WTcTe4 (P1) was studied in r2SCAN+rVV10, where its total DOS at the Fermi energy calculated with SOC equals 0.07 per eV per atom.
Ca5Ge2Sb2 (Cmce) was studied in r2SCAN+rVV10, where its total DOS at the Fermi energy calculated with SOC equals 0.22 per eV per atom.
Within r2SCAN, Bi2MgIrO6 (P21/c) is found to have a total DOS at the Fermi energy calculated with SOC of 0.08 per eV per atom.
AgBiTe2 (R-3m) was studied in r2SCAN+rVV10, where its total DOS at the Fermi energy calculated with SOC equals 0.06 per eV per atom.
cubic Laves phase PuNi2 (Fd-3m) was studied in r2SCAN, where its total DOS at the Fermi energy calculated with SOC equals 0.66 per eV per atom.
CmIrO4 (P21/c) was studied in r2SCAN, where its total DOS at the Fermi energy calculated with SOC equals 0.37 per eV per atom.
Within r2SCAN+rVV10, Fr5Sb2Br12 (C2/m) is found to have a total DOS at the Fermi energy calculated with SOC of 0.35 per eV per atom.
Within r2SCAN+rVV10, Eu2YbN2 (P-3m1) is found to have a total DOS at the Fermi energy calculated with SOC of 1.53 per eV per atom.